Computed values

| Formula | Space group | Case | Functional | Remark | Net spin moment of the cell [μB] | Largest spin moment on one atom [μB] |
|---|---|---|---|---|---|---|
| trigonal Al8P3As2Sb3 | #156 | neutral Al_{P} center (site 3 of 3), 48 atoms per supercell | GGA-PBE | doubtful: the moment doesn't fit the electron count, so bands are partly filled on this k-mesh | 1.689 | 0.123 |
| WSSe | P3m1 | P substituting for Se (site 2 of 4), 1 in 12 | DFT-LDA | doubtful | 0.010 | 0.002 |